{"compound": "unpassivated clean AlN(10-10) surface", "system": "reaction NH3(g) → NH2* + H* (dissociative adsorption; NH2 goes to the Al atom and H to the N atom) at two top atoms that face each other across a trough (bare Al and bare N), 1.23 nm² slab cell", "method": "r²SCAN+rVV10", "d(N–Al) at the TS (bond formed) [Å]": 1.92, "d(H–N) at the TS (bond formed) [Å]": 1.33, "R(N-H) in the transition-state geometry, bond broken [Å]": 1.31, "lower-bound estimate of the transition structure's imaginary frequency [cm-1]": 1099}